Simulation summary

## clean Si(111)-(2×2) adatom–rest-atom surface, O atom (in CO; bonded to C) of reacted CO (inserted into a surface Si-Si bond), areal coverage of 0.65 per square nanometer
HSE06 ΔSCF on r²SCAN+rVV10 geometries results
remark: not checked against measurements; the real surface's full reconstruction is left out; other products may be lower; less sure, as electrons probably drifted into a level that the hole pulls down
ΔBE(O 1s) vs. O bonded to C in CO(g): -6.74 eV

## amorphous Al2O3 film on amorphous InGaZnO4, O atom (bonded to 3 Al at 1.80 to 1.91 Å; 1.9 Å from the defect's centre; 5.2 Å into the amorphous Al2O3 from the interface) at an O vacancy with added 2 F (charge 0; 5.6 Å into the amorphous Al2O3 from the interface) in a stack
PBEsol ΔSCF on HSE06 geometries results
remark: atoms' shifts narrowly missed their lab check; one small model of the interface
O 1s BE shift (reference: mean peak position inside the amorphous Al2O3, defect absent): 0.59 eV
initial-state part of ΔE_B(O 1s) w.r.t. the mean E_B of interior sites in amorphous Al2O3 with the defect absent: 0.58 eV
screening contribution to the O 1s binding-energy shift with respect to the average inside the a-Al2O3 without the defect: 0.01 eV

## amorphous oxide with a metal composition of In:Ga:Zn = 1:3:2, O atom (neighbours Zn at 1.93 Å (which has 4 O), Zn at 1.96 Å (4 O), Ga at 2.00 Å (5 O), Ga at 2.08 Å (5 O); 2.51 Å from the defect) at interstitial H (charge -1; as H on metal; nearest metals Ga at 1.6 Å, Zn at 2.3 Å, Zn at 2.4 Å, Ga at 2.7 Å and Zn at 3.1 Å)
r²SCAN ΔSCF results
remark: not checked against measurements; a learned potential made the glass; usually not the lowest form at this charge; without the cell's charged background, about 0.2 eV higher per unit of positive charge
oxygen 1s core-level binding energy minus its mean value in the film without defects: -0.38 eV

## α-cristobalite SiO2(101) with 4.9 Q³ silanols/nm², O atom (in CHMnO2; bonded to C and Mn) of the adsorbed product of the step O-Mn(EtCp)* + HCOOH → O-Mn(O2CH)* + EtCpH (earlier: Mn(EtCp)2 binds at O-H and loses EtCp as EtCpH), areal coverage of 0.61 per square nanometer
PBEsol ΔSCF on r²SCAN+rVV10 geometries results
remark: not checked against measurements; the product may have lower forms
ΔBE(O 1s) vs. O bonded to C in HCOOH(g): -0.88 eV

## amorphous gallium-zinc oxide (1:5 Ga:Zn), O atom (neighbours Zn at 1.97 Å (which has 4 O), Zn at 2.03 Å (4 O), Zn at 2.03 Å (4 O), Zn at 2.12 Å (4 O); 2.58 Å from the defect) at interstitial H (charge -1; as H on metal; nearest metals Zn at 1.5 Å, Zn at 2.0 Å, Zn at 2.7 Å, Zn at 2.8 Å and Zn at 3.0 Å)
LAK ΔSCF on r²SCAN geometries results
remark: not checked against measurements; a learned potential made the glass; usually not the lowest form at this charge; without the cell's charged background, about 0.2 eV higher per unit of positive charge
oxygen 1s core-level binding energy minus its mean value in the film without defects: -0.61 eV

## amorphous indium-gallium oxide (1:5 In:Ga), O atom (neighbours Ga at 1.85 Å (which has 4 O), Ga at 1.90 Å (5 O), In at 2.10 Å (6 O); 2.37 Å from the defect) at an O vacancy (charge +2; the missing O was bonded to 1 In and 2 Ga; nearest metals In at 2.3 Å, Ga at 2.5 Å, Ga at 2.9 Å, Ga at 3.1 Å and Ga at 3.3 Å)
LAK ΔSCF on r²SCAN geometries results
remark: not checked against measurements; a learned potential made the glass; includes a lasting rearrangement of the glass; without the cell's charged background, about 0.2 eV higher per unit of positive charge
oxygen 1s core-level binding energy minus its mean value in the film without defects: -0.07 eV

## amorphous oxide with a metal composition of In:Ga:Zn = 1:2:1, O atom (of a hydroxyl; neighbours Ga at 1.89 Å (which has 4 O), In at 2.23 Å (6 O); H at 0.975 Å; 0.98 Å from the defect) at interstitial H (charge +1; as a hydroxyl; nearest metals Ga at 2.5 Å, In at 2.7 Å, In at 3.0 Å, Zn at 3.0 Å and Ga at 3.1 Å)
HSE06 ΔSCF on r²SCAN geometries results
remark: a learned potential made the glass; without the cell's charged background, about 0.2 eV higher per unit of positive charge
oxygen 1s core-level binding energy minus its mean value in the film without defects: 1.75 eV

## hydroxyl-covered (0001) face of alpha-Al2O3 bearing 15.3 bridged OH groups per square nanometre, surface O atom (bonded to 2 Al, and to Al of the adsorbate; accepting an H bond from O; level with the adsorbate-free surface's top heavy atom) beside the adsorbed product of the step O-H* + AlMe3 → O-AlMe2* + CH4, areal coverage of 0.73 per square nanometer
r²SCAN ΔSCF on r²SCAN+rVV10 geometries results
remark: its lab check passed, but had no case like this; the product may have lower forms
O 1s binding energy shift relative to the substrate peak: -0.11 eV
O 1s initial-state shift vs. the substrate line: -0.41 eV

## bare Pt(111) surface, O atom (bonded to O, and to 2 Pt of the surface) of intact adsorbed O2, areal coverage of 0.94 per square nanometer
RPBE ΔSCF on r²SCAN+rVV10 geometries results
remark: not checked against measurements
XPS chemical shift of O 1s vs. O bonded to 2 H in H2O(g) (adsorbate-free surface work function added): -2.94 eV

## amorphous In-Ga oxide (In:Ga = 1:2), O atom (of a hydroxyl; neighbours Ga at 1.85 Å (which has 4 O), In at 2.35 Å (6 O), In at 2.49 Å (6 O); H at 1.013 Å; 1.01 Å from the defect) at interstitial H (charge +1; as a hydroxyl; nearest metals Ga at 2.4 Å, In at 2.8 Å, Ga at 2.8 Å, In at 3.0 Å and Ga at 3.1 Å)
HSE06 ΔSCF on r²SCAN geometries results
remark: a learned potential made the glass; without the cell's charged background, about 0.2 eV higher per unit of positive charge
oxygen 1s core-level binding energy minus its mean value in the film without defects: 1.23 eV

## amorphous oxide with a metal composition of In:Ga:Zn = 1:4:1, O atom (neighbours Ga at 1.88 Å (which has 4 O), Ga at 1.92 Å (4 O), Ga at 1.95 Å (5 O); 2.45 Å from the defect) at an O vacancy holding one H (charge -1; as H on metal; the missing O was bonded to 2 Ga and 1 Zn; nearest metals Ga at 1.3 Å, Ga at 1.7 Å, Zn at 2.1 Å, Ga at 3.0 Å and Ga at 3.5 Å)
HSE06 ΔSCF on r²SCAN geometries results
remark: not checked against measurements; a learned potential made the glass; metals trap two of the electrons, and in HSE06 such forms are almost never as stable as charge +1; without the cell's charged background, about 0.2 eV higher per unit of positive charge
oxygen 1s core-level binding energy minus its mean value in the film without defects: 0.66 eV

## amorphous HfO2 on amorphous InGaZnO4, O atom (bonded to 1 H at 1.01 Å, 2 In at 2.13 to 2.30 Å and 1 Hf at 2.49 Å; bonded to the added H; 1.1 Å into the amorphous InGaZnO4 from the interface) at Hf on Ga's site with added H (charge +2; 2.3 Å into the amorphous InGaZnO4 from the interface) in a stack
r²SCAN ΔSCF on HSE06 geometries results
remark: atoms' shifts narrowly missed their lab check; one small model of the interface; includes a wider rearrangement of the stack
O 1s BE shift (reference: mean peak position inside the amorphous InGaZnO4, defect absent): 1.34 eV